r2SCAN with HSE06 band edges gives S on N's site in YAl3N4 [Cm] (an ordered alloy, on the 2a site with 4 Al neighbours at a mean 2.02 Å, in the growth that favours it most, with chemical potentials relative to the elements of -3.52 eV for S and -2.89 eV for N) (remark: the host itself is unstable; the chemical potentials are unsure; not converged with the cell's size; not checked against measurements) a formation energy with Fermi level at valence band top (charge +1) of -2.40 eV, a formation energy with Fermi level at valence band top (charge -1) of 5.58 eV and a formation energy with Fermi level in mid gap of -0.55 eV. r2SCAN meta-GGA gives Mg on Hf's site next to a vacancy of O in HfZrO4 [Pc] (polar orthorhombic phase, Hf and Zr in alternate (001) planes, charge -2, on the O site with 2 Hf at 2.13 to 2.25 Å and 2 Zr at 2.13 to 2.26 Å) (remark: the vacancy's electrons may be shared out unevenly) a Bader charge of O (one atom 1.9 Å from the defect's centre) of -1.39 e, a Bader charge of O (mean over 2 atoms 2.1 Å from the defect's centre) of -1.38 e, a Bader charge of Zr (one atom 2.7 Å from the defect's centre) of 2.38 e, a Bader charge of Hf (one atom 2.7 Å from the defect's centre) of 2.13 e, a Bader charge of O (mean over 3 atoms 2.9 Å from the defect's centre) of -1.34 e and a Bader charge of Zr (one atom 2.9 Å from the defect's centre) of 2.28 e. r2SCAN+rVV10//rev-vdW-DF2 gives the reaction cyclo[C(C)CCHC(CC)CHCH]* → CCHC(CC)CHCHCC* on Ru(0001) (remark: not checked against measurements) a reaction energy (each species adsorbed separately) of -0.18 eV. HSE06-D3(BJ)//r2SCAN+rVV10 predicts that the ligand transfer F* + Hhfac → hfac* + HF, which hands hfac to a top Y atom (originally bonded to 8 F) on (010)-oriented YF$_3$ surface (A = 1.66 nm² per surface cell) (remark: not checked against measurements; the product has a lower form) has a reaction energy (from the separated reactants to the separated products) of 0.16 eV and a desorption energy of the gaseous product of 0.70 eV. r2SCAN meta-GGA predicts that an O atom (bonded to 1 In, 1 Ga and 2 Zn; 3.21 Å from the defect) at interstitial H (charge +1; as a hydroxyl; nearest metals Ga at 2.4 Å, Ga at 2.5 Å, Zn at 2.7 Å, Ga at 3.0 Å and Ga at 3.1 Å) in InGaZnO$_4$ in the amorphous state (remark: such values missed their lab check; a learned potential made the glass) has a quadrupole coupling C_Q of ¹⁷O of -3.03 MHz and a field-gradient asymmetry η of 0.75. RPBE ΔSCF on r2SCAN+rVV10 geometries predicts that an N atom (in C6H18N3Ti; bonded to 2 C and Ti) of the adsorbed product of the step Ti(NMe2)4 → Ti(NMe2)3* + NMe2* on clean W(110) (θ = 0.88 nm⁻²) (remark: not checked against measurements; the product may have lower forms) has a core-level N 1s binding-energy shift (relative to N bonded to 2 C and Ti in gaseous Ti(NMe2)4, after adding the adsorbate-free surface's work function) of -0.32 eV. HSE06 hybrid DFT predicts that a complex of a C interstitial defect and a substitutional Pt dopant (C$_{i}$–Pt$_{Si}$) in diamond cubic silicon [Fd$\bar{3}$m] (charge +1, spin 1/2, about Cs symmetry, nucleus: Si with 4 Si at 2.32 to 2.36 Å, 3.29 Å from the atom with the most spin, mean of 2 alike) (remark: the isotropic part lacks core polarization) has an isotropic ²⁹Si hyperfine coupling a of -44.2 MHz and an axial ²⁹Si hyperfine coupling b (A∥ = a + 2b) of -5.97 MHz. HSE06 on r2SCAN geometries gives a Zn atom (bonded to 4 O; 3.88 Å from the defect) at an O vacancy (charge 0; the missing O was bonded to 4 Zn; nearest metals Zn at 1.4 Å, Zn at 1.7 Å, Zn at 2.1 Å, Zn at 2.5 Å and Zn at 3.6 Å) in amorphous In-Zn oxide (In:Zn = 1:5) (remark: such values missed their lab check; a learned potential made the glass; the sign means little, as η is near 1) a quadrupole coupling C_Q of ⁶⁷Zn of -8.7 MHz.